DFT results

- aqueous conversion of [MoO2(C7H4O3)(OH)(H2O)]⁻ (distorted octahedral, singlet, ligand bound by 1 carboxyl O and 1 phenolic O) to [MoO3(C7H5O3)]⁻ (tetrahedral, singlet, ligand bound by 1 carboxyl O, protonated at phenolic O), balanced by liquid water; ligand, in any protonation state: salicylate: r²SCAN-D4/SMD//B3LYP-D4 with no outer waters (remark: not checked against measurements) standard Gibbs free energy change at 25 °C -1.1 kJ/mol
- aqueous conversion of [Ru(HO2)2(H2O)4]²⁺ (octahedral, triplet, ligand bound by 2 O, protonated at O ×2) to [Ru(HO2)2(H2O)4]²⁺ (octahedral, singlet, ligand bound by 2 O, protonated at O ×2), ligand, in any protonation state: peroxide: PBE0-D3(BJ)/SMD//B3LYP-D4 with no outer waters (remark: not checked against measurements; a ligand is largely a radical, so the oxidation state is only formal) standard Gibbs free energy change at 25 °C -13.3 kJ/mol